First-principles data

| Compound | Case | Theory | Remark | Spectral width of the emission at T = 0 K (e⁻ capture, initial q = +1) [eV] |
|---|---|---|---|---|
| monoclinic HfO2 | gold in an interstitial position, net spin 0 μB at charge +1 and 1 μB at charge 0 | DD-r2SCAN | one charge is never the lowest (negative U); such values missed their lab check | 0.54 |